| crystal | space group | system | functional | remark | result |
|---|---|---|---|---|---|
| gas-phase reaction Hf(NEtMe)(OMe)3 → HfH(OMe)3 + MeN=CHMe | - | - | ωB97M(2)//PBE0-D3(BJ) | not checked against measurements | reaction enthalpy at 298 K 169.3 kJ/mol |
| O vacancy occupied by two H in amorphous In-Ga-Zn oxide with In:Ga:Zn = 3:2:1 | - | - | DD-PBE0 | a learned potential made the glass; not checked against measurements; in r2SCAN it would probably ionise first at some sites | SD over sites of the lowest one-hop barrier, H moving among the metal atoms, q = 0 0.33 eV; site-to-site standard deviation of the lowest single-hop barrier from two metal-bound H atoms to one metal-bound H and a hydroxyl group in charge state 0 0.50 eV |
| gas-phase dissociation BH(NEt2) → B(NEt2) + H | - | - | PBE0-D3(BJ)//ωB97X-D3(BJ) | not checked against measurements | bond strength (BDE, 0 K) 3.11 eV |
| alpha-quartz silica | P3221 | carbon interstitial (C_i), charge +1, spin 1/2, about C1 symmetry, nucleus: Si with 3 O at 1.58 Å and 1 C at 1.97 Å, 2.69 Å from the atom with the most spin | HSE06 | a lower, rearranged state exists; the isotropic part lacks core polarization | ²⁹Si HFC A_xx (principal value of smallest magnitude) -150 MHz; ²⁹Si A-tensor principal component of second-largest magnitude -150 MHz; silicon-29 hyperfine interaction along the principal axis of strongest coupling -199 MHz |
| gas-phase reaction WF6 + Si(O)(OSiH3)2 → W(OSiF(OSiH3)2)F5 | - | second reactant: a molecular model of a silanone, which is an Si=O; surface modeled: silica | PBE0-D3(BJ)//ωB97X-D3(BJ) | not checked against measurements | enthalpy of reaction at 298 K -346.3 kJ/mol |
| fcc iridium(111) electrodes sandwiching roughly 10 Å of melt-quenched Ta2N | - | minimum-energy sample among 3 small ones, layers listed bottom up, close-packed directions aligned, leads in twin orientation | r2SCAN | a learned potential made the glass | net Bader charge per unit area of the lower Ir -7.0 e/nm²; net Bader charge of the Ta2N normalised by interface area 13.8 e/nm²; Bader charge per area on the upper Ir (positive = electron loss) -6.8 e/nm² |
| chromium–technetium neutral-atom pair in isolation | - | lowest-lying state found, central collision (b = 0), energy in the centre-of-mass frame | scalar-relativistic r2SCAN | not checked against measurements | classical turning point at 300 eV 0.794 Å; classical turning point at 1000 eV 0.592 Å; classical turning point at 3000 eV 0.4104 Å |
| bare W(110) | - | bis(diethylamino)silane adsorbed on a full inhibitor layer of (dimethylamino)trimethylsilane (bound by SiMe3(NMe2) → SiC5H14N* + ½ H2; 2.0 per nm²), less one molecule per cell,, 1.48 nm² cell, gas at 10 Pa | transition-state theory on r2SCAN+rVV10 | not checked against measurements; with estimated vibrations | log10(θ) at adsorption-desorption equilibrium for the intact molecule, 250 °C, reactions ignored 0.0 |
| an isolated pair of neutral P and Cs atoms | - | lowest electronic state found, head-on collision, by centre-of-mass energy | scalar-relativistic ωB97M-V | not checked against measurements | classical turning point at 1000 eV 0.577 Å; classical turning point at 3000 eV 0.3865 Å |
| ferroelectric LiTaO3 | R3c | Ga on Li's site, with the pure elements as reservoirs | rev-vdW-DF2 with HSE06 band edges | not checked against measurements | defect formation energy E^f for a mid-gap Fermi level 0.41 eV; most stable charge state with the Fermi level at midgap 2 e |
| reaction Co(EtCp)2* → Co(EtCp)* + (EtCp)* on Si-terminated CoSi2(111) | - | - | optB88-vdW//rev-vdW-DF2 | this method puts whole depositions too far uphill | reaction energy with each species adsorbed separately -1.11 eV |
| amorphous HfO2 surface bearing 6.7 OH per square nanometre | - | etch step *Hf + *OH + HF(g) → *Hf-F + H2O(g) (HF turning OH into H2O), 1.19 nm² surface cell | r2SCAN+rVV10 | not checked against measurements; one patch of a glass that a learned potential made | E_ads before reaction (negative = bound) -0.97 eV; minimum ΔE_rxn over the sites sampled (separated reactants → separated products) -0.75 eV |
| amorphous In-Ga-Zn oxide (In:Ga:Zn = 5:1:6) | - | O atom (neighbours In at 2.07 Å (which has 5 O), In at 2.16 Å (6 O), In at 2.20 Å (6 O)), defect-free, quenched sample 2, 1 eV broadening, energy scale calibrated to ZnO's measured peak | r2SCAN with a full core hole | such values missed their lab check; a learned potential made the glass | X-ray absorption onset E_onset at the O K edge (0.25 Mb criterion) 531.30 eV; spectral centroid E_c of the oxygen K-edge absorption in the range 528 to 548 eV 537.97 eV; O K-edge XAS peak position (1st of 4 peaks) 533.1 eV; hν at the 2nd of 4 O K-edge absorption maxima 534.5 eV; E_peak (O K-edge absorption, peak 3 of 4) 538.9 eV; O K-edge XANES peak energy (peak 4 of 4) 544.4 eV |
| gas-phase silyl group transfer between RhCl(CO)2 and Si2Cl6 producing Rh(SiCl3)(CO)2 and SiCl4 | - | - | transition-state theory with Eckart tunneling on PW6B95-D3(BJ)//ωB97X-D3(BJ) | not checked against measurements; overstated, as the saddle lies below the reactants | base-10 logarithm of the limiting high-pressure rate constant k_∞ in cm³ molecule⁻¹ s⁻¹ at 100 °C -13.9; base-10 logarithm of the limiting high-pressure rate constant k_∞ in cm³ molecule⁻¹ s⁻¹ at 200 °C -14.4; base-10 logarithm of the limiting high-pressure rate constant k_∞ in cm³ molecule⁻¹ s⁻¹ at 300 °C -14.6; base-10 logarithm of the limiting high-pressure rate constant k_∞ in cm³ molecule⁻¹ s⁻¹ at 400 °C -14.8 |
| the reaction Si3H8* → SiH3SiH2SiH2* + H* on Si-terminated C54-TiSi2(111) precovered with 10.3 Cl per nm² | - | 1.36 nm² cell | harmonic transition-state theory on optB88-vdW//rev-vdW-DF2 | the same calculation in rev-vdW-DF2 missed its lab check on clean surfaces' barriers; the layer has a lower arrangement that the search missed; the surface itself rearranges; counts from the reactant's rearranged layer; the top may be too high, as its layer is in a higher form than the reactant's; may include a further rebuilding of the surface | log10 of the reactive uptake coefficient at 300 °C, excluding site blocking by the layer -18.8 |
| gaseous GaF2(C2H5) | - | - | rev-vdW-DF2//r2SCAN+rVV10 | only r2SCAN+rVV10 has a lab check's verdict | ΔE_dim per dimer, negative when the dimer is bound -1.57 eV |
| Co_ad on free-standing ML 2H-MoTe2 | - | - | HSE06 | a charge is only barely stable | maximum stable defect charge q_max 1 e; minimum stable charge state -1 e |
| model ruthenium native oxide, disordered RuO2 on Ru(0001), OH density 3.8 per nm² | - | reaction Ru(tmm)(CO)3 → Ru(tmm)(CO)2* + CO (Ru(tmm)(CO)3 = tricarbonyl(trimethylenemethane)ruthenium) at a full inhibitor layer of acetic acid (bound by AcOH + OH* → C2H3O2* + H2O; 3.8 per nm²), less one molecule per cell,, 1.57 nm² supercell | rev-vdW-DF2//r2SCAN+rVV10 | not checked against measurements; its electronic state is in doubt; one patch of a glass that a learned potential made; the reference layer relaxed to a lower form | reaction energy from the separated reactants to the separated products 1.05 eV |
| Ru(0001) (clean surface) | - | reaction HfCl4 → HfCl3* + Cl* at a full inhibitor layer of bis(dimethylamino)dimethylsilane (bound by SiMe2(NMe2)2 → SiC6H17N2* + ½ H2; 1.9 per nm²), 1.57 nm² surface unit cell, gas-phase pressure of 10 Pa | transition-state theory on optB88-vdW//r2SCAN+rVV10 | not checked against measurements; an unconfirmed saddle; the inhibitors move aside, over an unknown barrier; with estimated vibrations | Arrhenius activation energy of the reaction from the adsorbed state at 250 °C 0.50 eV; log10 k_fwd (k_fwd in s⁻¹, adsorbed reactant) at 250 °C 8.3; log10 of the reverse rate constant in s⁻¹ at 250 °C 5.6; log10 of the one-way (forward) rate per site in s⁻¹ at 250 °C, with no reverse reaction 2.4 |
| gaseous IrHF2⁻ | - | anion of: difluorohydridoiridium | ωB97M-V//ωB97X-D3(BJ) | - | GS spin multiplicity 2 |
| amorphous InGaZnO4 | - | Ga atom (bonded to 4 O; 2.44 Å from the defect) at interstitial H (charge -1; as a hydroxyl; nearest metals Ga at 2.4 Å, In at 2.5 Å, In at 2.7 Å, In at 2.9 Å and In at 3.1 Å) | HSE06 on r2SCAN geometries | such values missed their lab check; a learned potential made the glass; metals trap two of the electrons, and in HSE06 such forms are almost never as stable as charge +1; includes a lasting rearrangement of the glass | gallium-71 quadrupolar coupling C_Q 21.8 MHz |
| hydroxylated m-ZrO2(-111) with 4.5 bridging OH/nm² | - | reaction O-H* + Ru(EtCp)2 → O-Ru(EtCp)* + EtCpH (Ru(EtCp)2 = bis(ethylcyclopentadienyl)ruthenium) at a full inhibitor layer of bis(dimethylamino)dimethylsilane (bound by SiMe2(NMe2)2 + H* → SiC4H12N* + C2H7N; 2.3 per nm²), 1.33 nm² surface unit cell, gas-phase pressure of 10 Pa | transition-state theory on r2SCAN+rVV10 | not checked against measurements; from a constrained structure, not a true saddle; the reference layer relaxed to a lower form; with estimated vibrations | log10(A / s⁻¹) for the reaction from the adsorbed state at 250 °C 12.5; log10 k_fwd (k_fwd in s⁻¹, adsorbed reactant) at 250 °C -51.6 |
| NiSi | Pnma | interstitial Na | r2SCAN | not checked against measurements; it pushes an atom of Ni off its site | dissolution energy of Na, referenced to bulk Na 4.05 eV |
| Ga2O3 in the amorphous phase | - | Ga atom (bonded to 6 O; to 5 O without the defect; 3.71 Å from the defect) at an O vacancy holding one H (charge +1; as H on metal; the missing O was bonded to 3 Ga; nearest metals Ga at 1.9 Å, Ga at 2.2 Å, Ga at 2.3 Å, Ga at 3.3 Å and Ga at 3.7 Å) | r2SCAN | such values missed their lab check; a learned potential made the glass | gallium-71 quadrupolar coupling C_Q 13.2 MHz; asymmetry parameter of the nuclear quadrupole interaction 0.44 |